With r2SCAN+rVV10, we obtain for CsCl-type RuSi [Pm-3m] a N(E) within ~0.4 eV of EF of 0.134 states/eV per atom.
Calculations on Fe2AlSi [Fm-3m] with PBEsol yield a N(E) within ~0.4 eV of EF of 0.812 states/eV per atom and a highest Γ-point phonon frequency of the simulation cell of 411.3 1/cm.